ωB97X-D3(BJ) gives gaseous In(SH)3 (name: tris(sulfanyl)indium) a Hirshfeld charge on the In atom of 0.50 e and a Hirshfeld charge on each sulfanyl ligand of -0.17 e.
ωB97X-D3(BJ) predicts that gaseous InH(OtBu)⁺ (singlet, cation of: (tert-butoxo)hydridoindium) has a Hirshfeld charge on the In atom of 0.97 e, a Hirshfeld charge on the lone H on the central In of 0.00 e and a Hirshfeld charge on the tert-butoxo ligand of 0.03 e.
ωB97X-D3(BJ) predicts that gaseous InMe2(OH2)⁺ (singlet, cation of: aquadimethylindium) has a Hirshfeld charge on the In atom of 0.82 e, a Hirshfeld charge on each methyl ligand of -0.04 e and a Hirshfeld charge on the aqua ligand of 0.25 e.
ωB97X-D3(BJ) gives gaseous InHMe⁺ (singlet, cation of: hydrido(methyl)indium) a Hirshfeld charge on the In atom of 0.99 e, a Hirshfeld charge on the lone H on the central In of -0.03 e and a Hirshfeld charge on the methyl ligand of 0.04 e.
ωB97X-D3(BJ) gives gaseous InMe3(thf)⁺ (doublet, cation of: trimethyl(tetrahydrofuran)indium) a Hirshfeld charge on the In atom of 0.65 e, a least positive Hirshfeld charge on one methyl ligand of -0.08 e, a most positive Hirshfeld charge on one methyl ligand of 0.18 e, a Hirshfeld charge on the tetrahydrofuran ligand of 0.32 e, a Hirshfeld spin population on the In atom of 0.12 and a lowest Hirshfeld spin population on one methyl ligand of 0.04.
ωB97X-D3(BJ) predicts that gaseous InMe2(NHtBu)⁻ (doublet, anion of: (tert-butylamido)dimethylindium) has a Hirshfeld charge on the In atom of 0.16 e, a Hirshfeld charge on each methyl ligand of -0.35 e, a Hirshfeld charge on the tert-butylamido ligand of -0.46 e, a Hirshfeld spin population on the In atom of 0.68, a Hirshfeld spin population on each methyl ligand of 0.09 and a Hirshfeld spin population on the tert-butylamido ligand of 0.13.
ωB97X-D3(BJ) gives gaseous InOF⁻ (doublet, anion of: fluorooxoindium) a Hirshfeld charge on the In atom of 0.11 e, a Hirshfeld charge on the O atom of -0.62 e, a Hirshfeld charge on the F atom of -0.49 e, a Hirshfeld spin population on the In atom of 0.39, a Hirshfeld spin population on the O atom of 0.56 and a Hirshfeld spin population on the F atom of 0.05.
ωB97X-D3(BJ) predicts that gaseous InCl3⁺ (doublet, cation of: indium trichloride) has a Hirshfeld charge on the In atom of 0.87 e, a least positive Hirshfeld charge on one Cl atom of -0.04 e, a most positive Hirshfeld charge on one Cl atom of 0.09 e, a Hirshfeld spin population on the In atom of 0.01, a lowest Hirshfeld spin population on one Cl atom of 0.00 and a highest Hirshfeld spin population on one Cl atom of 0.50.